* monoclinic HfO2 (P21/c), Nb on Hf's site next to interstitial O, in its lowest form at each charge: DD-r2SCAN (remark: not checked against measurements) relaxation volume at charge -2, Fermi level at the top of the valence band 3.0 Å^3, Ω_rel for q = -2 with EF at the conduction-band minimum 0.5 Å^3
* indium phosphide, Sn(In)–Va(P), most stable configuration of each charge state: r2SCAN meta-GGA relaxation volume at charge +2, Fermi level at the top of the valence band 6.6 Å^3, Ω_rel for q = +2 with EF at the conduction-band minimum 34.0 Å^3, rate of change of the formation energy with equibiaxial tensile strain in (001), charge +2, Fermi level at the top of the valence band -26 meV/%, strain sensitivity of the defect formation energy under [110] uniaxial tensile stress, signed minimum over orientations (q = +2, Fermi level at VBM) -14 meV/%, max ∂E_form/∂ε for [110] uniaxial stress, tension positive, maximum taken over orientations, charge state q = +2, εF = VBM -12 meV/%
* gallium nitride, In(Ga)–Va(N), most stable configuration of each charge state: HSE06 hybrid DFT (remark: not checked against measurements) relaxation volume at charge +1, Fermi level at the top of the valence band 4.8 Å^3, Ω_rel for q = +1 with EF at the conduction-band minimum 10.9 Å^3, rate of change of the formation energy with equibiaxial tensile strain in (001), charge +1, Fermi level at the top of the valence band -93 meV/%, strain sensitivity of the defect formation energy under [100] uniaxial tensile stress, signed minimum over orientations (q = +1, Fermi level at VBM) -54 meV/%, max ∂E_form/∂ε for [100] uniaxial stress, tension positive, maximum taken over orientations, charge state q = +1, εF = VBM -20 meV/%
* alpha-quartz silica (P3221, #154), S(O)–H(i), most stable configuration of each charge state: HSE06 hybrid DFT (remark: not checked against measurements) relaxation volume at charge +1, Fermi level at the top of the valence band 17.8 Å^3, Ω_rel for q = +1 with EF at the conduction-band minimum 34.6 Å^3, rate of change of the formation energy with equibiaxial tensile strain in (001), charge +1, Fermi level at the top of the valence band -63 meV/%, strain sensitivity of the defect formation energy under [100] uniaxial tensile stress, signed minimum over orientations (q = +1, Fermi level at VBM) -55 meV/%, max ∂E_form/∂ε for [100] uniaxial stress, tension positive, maximum taken over orientations, charge state q = +1, εF = VBM -13 meV/%
* 4H-SiC (P63mc), Be on Si's site next to interstitial O, in its lowest form at each charge: DD-r2SCAN (remark: not checked against measurements) relaxation volume at charge -2, Fermi level at the top of the valence band 7.9 Å^3, Ω_rel for q = -2 with EF at the conduction-band minimum 6.9 Å^3, rate of change of the formation energy with equibiaxial tensile strain in (001), charge -2, Fermi level at the top of the valence band -23 meV/%, strain sensitivity of the defect formation energy under [100] uniaxial tensile stress, signed minimum over orientations (q = -2, Fermi level at VBM) -27 meV/%, max ∂E_form/∂ε for [100] uniaxial stress, tension positive, maximum taken over orientations, charge state q = -2, εF = VBM 25 meV/%
* cubic yttrium oxide, La(Y)–Va(Y), ground-state configuration along the migration path: DFT (PBEsol) (remark: a rival form or path lies close; not checked against measurements) relaxation volume at charge -3, Fermi level at the top of the valence band 21.0 Å^3, Ω_rel for q = -3 with EF at the conduction-band minimum 8.7 Å^3
* corundum (alumina), C(O)–Mg(Al), most stable configuration of each charge state: r2SCAN meta-GGA (remark: not checked against measurements) relaxation volume of the defect with charge 0 9.4 Å^3
* aluminum nitride, Sc(Al)–Ti(Al), most stable configuration of each charge state: DD-r2SCAN (remark: not checked against measurements) relaxation volume of the defect with charge 0 11.6 Å^3, formation energy sensitivity to equibiaxial tensile strain in the (001) plane for the defect with charge 0, ∂E_form/∂ε -358 meV/%, dE_f/dε for uniaxial stress ∥ [100] (ε > 0 in tension, q = 0, min. over orientations) -141 meV/%, strain sensitivity of the defect formation energy under [100] uniaxial tensile stress, signed maximum over orientations (q = 0) -120 meV/%
* gallium arsenide, W(Ga), most stable configuration of each charge state: r2SCAN meta-GGA relaxation volume at charge +1, Fermi level at the top of the valence band 5.5 Å^3, Ω_rel for q = +1 with EF at the conduction-band minimum 23.3 Å^3, rate of change of the formation energy with equibiaxial tensile strain in (001), charge +1, Fermi level at the top of the valence band -29 meV/%, strain derivative of the defect formation energy under uniaxial tension along [110], charge state +1, Fermi level at the VBM -14 meV/%